Calculated properties

Task: estimate the r²SCAN result for Sr$_2$Si$_5$N$_8$ (Pmn2$_1$, #31).
Answer: E$_{form}$ -1.4 eV/atom